compound & space group & case & theory & remark & result \\
\hline
Lu6Ni2Ga & Immm & r2SCAN structure, axes a < b < c & r2SCAN with spin–orbit coupling + Boltzmann transport with a constant mean free path & the same calculation in r2SCAN missed its lab check; a component's sign depends on the scattering that is assumed & ordinary R_H (B ∥ a, B → 0, 295 K) -4.59 ×10⁻¹⁰ m³/C; 295 K ordinary Hall coeff. (low field, B along b, − for electrons, + for holes) 16.9 ×10⁻¹⁰ m³/C; low-field ordinary Hall coeff. (295 K, B ∥ c, n-type negative) -1.25 ×10⁻¹⁰ m³/C; ordinary Hall coefficient R_0 in the weak-field limit at 295 K, averaged over directions (negative for electron-like carriers) 3.69 ×10⁻¹⁰ m³/C \\
Y,Ti-codoped polar orthorhombic (Pca2_1) ZrO2 with Y on 6.25% and Ti on 3.12% of the cation sites and compensating vacancies on 1.56% of the O sites & - & zero stress, single Zr29Y2TiO63 SQS, lowest-energy unconstrained switching path found, 32 f.u. reversed & DFT-r2SCAN & not checked against measurements & ferroelectric switching energy barrier 15.3 meV per formula unit \\
an isolated pair of neutral Na and V atoms & - & lowest electronic state found & scalar-relativistic r2SCAN & - & energy of the next electron configuration found above the lowest at 0.15 Å separation 0.46 eV; energy of the next electron configuration found above the lowest at 0.2 Å separation 0.48 eV; energy of the next electron configuration found above the lowest at 0.25 Å separation 0.08 eV; energy of the next electron configuration found above the lowest at 0.3 Å separation 0.67 eV; energy of the next electron configuration found above the lowest at 0.35 Å separation 0.90 eV; energy of the next electron configuration found above the lowest at 0.5 Å separation 0.99 eV \\
CH2CCHCCH2* + O* → CH2CCHCCH* + OH* on Mo(111) & - & - & optB88-vdW//rev-vdW-DF2 & the same calculation in rev-vdW-DF2 missed its lab check & ΔE‡ from the separately adsorbed reactants 1.29 eV \\